Simulation summary

HSEsol run on zircon-type ZrSiO4, complex formed by a P-on-Si substitution and a La-on-Zr substitution, ground-state configuration in each charge state (remark: not checked against measurements) finished: relaxation volume in charge state +1 with the Fermi level at the valence band maximum = 15.8 Å³, ΔV_rel (q = +1, E_F = E_C) = 19.8 Å³
DFT-r2SCAN run on ordered Mg0.5Zn0.5O (space group Pmc2_1), Ag-on-Mg substitution, alloy with an ordered atomic arrangement finished: Bader charge on Ag for defect charge state q = +1 = 0.97 e, Bader charge on Ag for defect charge state q = 0 = 0.83 e, Bader charge on Ag for defect charge state q = -1 = 0.50 e
DFT-r2SCAN run on amorphous In-Ga oxide (In:Ga = 2:1), O atom (neighbours Ga at 1.88 Å (which has 5 O), Ga at 1.91 Å (5 O), In at 2.20 Å (6 O), In at 2.46 Å (6 O)), defect-free, quenched sample 7 (remark: not checked against measurements; a learned potential made the glass) finished: initial-state contribution to the O 1s binding energy shift from the average over O atoms in the defect-free film = -0.33 eV
r2SCAN on r2SCAN+rVV10 geometries run on pristine GaN(10-10), surface N atom (bonded to 3 Ga, and to Ga of the adsorbate; level with the adsorbate-free surface's top heavy atom; one of 2 alike) beside reacted GaMe3 (split into CH3Ga (on Ga and N) and 2 × CH3 (on Ga)), adsorption density 1.01 nm⁻² (remark: other products may be lower) finished: net Bader charge of the nitrogen atom in the ground state = -1.61 e, final-state partial charge on N from Bader analysis, including the charge of the core hole = -1.35 e
r2SCAN+rVV10//rev-vdW-DF2 run on the reaction SiHOC(CH3)(CHC(CH3)(O))* → acac* + SiH* on Sc/Si-terminated ScSi(010) (axes c < a < b), acac: acetylacetonate (remark: not checked against measurements) finished: energy change of the surface reaction, each species adsorbed on its own = -0.74 eV
RPBE on r2SCAN geometries run on CoSi2 (space group Fm-3m), Hf-on-Si substitution, chemical-potential range limited by precipitation of the pure elements or by vacancies forming spontaneously, without other compounds as competing phases (remark: not checked against measurements) finished: defect formation energy of dissolved Hf, Co-rich chemical potentials, bulk Hf reference = -0.06 eV, defect formation energy of dissolved Hf, Si-rich chemical potentials, bulk Hf reference = 0.56 eV
transition-state theory on HSE06-D3(BJ)//r2SCAN+rVV10 run on H/Si0.5Ge0.5(100)-(2×1) at a coverage of one H on each dimer atom, etch step (*Ge)2(*SiH)Ge• + COF2(g) → (*Ge)2(*SiH)GeF + COF(g) (the dangling bond taking F from COF2), in-plane cell area of 1.22 nm² (remark: this method missed its lab check on barriers; one random arrangement of the alloy; semilocal DFT tends to lower or remove radicals' barriers) finished: log10 reaction rate (s⁻¹ per free site, from gas, 1 Torr, 25 °C) = -18.5, log10 reaction rate (s⁻¹ per free site, from gas, 1 Torr, 250 °C) = -9.4, log10 reaction rate (s⁻¹ per free site, from gas, 1 Torr, 600 °C) = -4.3, base-10 logarithm of the first-order rate constant in s⁻¹ for reaction of the adsorbed reactant at 25 °C = -11.2, base-10 logarithm of the first-order rate constant in s⁻¹ for reaction of the adsorbed reactant at 250 °C = -1.0
ωB97X-D3(BJ) run on transition state of the gas-phase oxidative addition Rh(hfac)(CO)2 + CH3OH → RhH(CH3O)(hfac)(CO)2, singlet path; hfac: hexafluoroacetylacetonate finished: length of the breaking O–H bond = 1.48 Å, breaking-bond O-H MBO = 0.29, interatomic distance R(Rh-O) of the incipient bond = 2.03 Å, Mayer bond order between the bond-forming Rh and O atoms = 0.54, interatomic distance R(Rh-H) of the incipient bond = 1.57 Å, Mayer bond order between the bond-forming Rh and H atoms = 0.67
rev-vdW-DF2 run on manganese interstitial embedded in the layer of an unsupported 2H-MoTe2 monolayer (remark: such values missed their lab check) finished: acceptor ionization energy (0/-) = 1.29 eV, (0/-) thermodynamic transition level below the conduction band edge = -0.18 eV, ε(0/-1) − E_vac = -3.79 eV
DFT-HSE06 run on monoclinic ZrO2 (space group P21/c), Sc on Zr's site next to a vacancy of O, charge 0, spin 1/2, on the O site with 3 Zr at a mean 2.09 Å, about C1 symmetry, nucleus: O with 2 Zr at 2.03 to 2.06 Å and 1 Sc at 2.13 Å, 3.62 Å from the atom with the most spin finished: isotropic ¹⁷O HFCC = -9.03 MHz, anisotropic part b of the ¹⁷O hyperfine interaction (A∥ = a_iso + 2b) = -2.19 MHz, ¹⁷O quadrupolar coupling constant C_Q = 0.82 MHz, electric field gradient asymmetry parameter = 0.51, net spin within the atom's Voronoi cell = 0.033 electrons, spin-up minus spin-down s occupation in the atom's PAW sphere = 0.001 electrons
HSE06+D3(BJ) run on H-decorated V_O near the interface of amorphous Al2O3 on SnO(001), 1.1 Å from interface 1 on the amorphous Al2O3 side (remark: one site in one model; one charge is only metastable; this method missed its lab check) finished: 0/-1 CTL relative to the SnO VBM = 0.49 eV
r2SCAN ΔSCF on r2SCAN+rVV10 geometries run on pristine hexagonal La2O3(0001), B atom (in B2H6; bonded to 3 H, and to O of the surface) of reacted B2H6 (rearranged), adsorption density 0.83 nm⁻² (remark: its lab check passed, but had no case like this; other products may be lower; a little less sure, as it converged slowly) finished: B 1s BE (vs. E_vac of the adsorbate-free surface, one-point calibration to experiment) = 194.51 eV
rev-vdW-DF2//r2SCAN+rVV10 run on hydroxylated α-Al2O3(1-102) with 4.1 terminal and 4.1 bridging OH per nm², etch step *Al + *OH + HF(g) → *Al-F + H2O(g) (HF turning OH into H2O), in-plane cell area of 1.22 nm² (remark: not checked against measurements; a better way to the gas may need less) finished: desorption energy E_des of the volatile product = 1.65 eV
DFT-HSE06 run on MgO (space group Fm-3m), complex formed by a N-on-O substitution and a Li-on-Mg substitution, charge -1, spin 1/2, about C4v symmetry, nucleus: N with 5 Mg at 2.10 to 2.14 Å and 1 Li at 2.23 Å, part of the defect and with the most spin finished: ¹⁴N isotropic hyperfine coupling constant = 14.2 MHz, ¹⁴N anisotropic hyperfine constant b (A∥ = a + 2b) = 36.3 MHz, ¹⁴N NQCC = 6.99 MHz, electric field gradient asymmetry parameter = 0.00, net spin within the atom's Voronoi cell = 0.802 electrons, spin-up minus spin-down s occupation in the atom's PAW sphere = 0.016 electrons
HISS run on ordered Hf0.5Zr0.5O2 (space group Pc), Ti-on-Hf substitution, total spin moment of 2 μB in the +2 charge state and 1 μB in the +1 charge state (remark: the same atoms are lower as another defect; such values missed their lab check) finished: vertical emission energy for radiative capture of an electron by the defect in charge state +2 = 4.09 eV
optB86b-vdW on r2SCAN geometries run on V2AlC (space group P63/mmc), Pd migration by the vacancy mechanism, on Al's site, paired with a vacancy of Al (remark: the same calculation in r2SCAN missed its lab check; diffusion in real samples may be far faster) finished: E_a for diffusion, equilibrium c_v, vs. bulk Al = 3.81 eV